hybrid DFT (HSE06) predicts that Sr on Hf's site in HfO2 (Pca21) (charge -1, spin 1/2, about C1 symmetry, nucleus: Hf with 7 O at 2.02 to 2.27 Å, 4.0 Å from the atom with the most spin) (remark: this charge is never the stable one; the electron may be partly the host's own; the isotropic part lacks core polarization) has an isotropic component of the ¹⁷⁷Hf hyperfine tensor of 17.0 MHz and a dipolar ¹⁷⁷Hf hyperfine coupling constant T (A∥ = a_iso + 2T) of 4.78 MHz.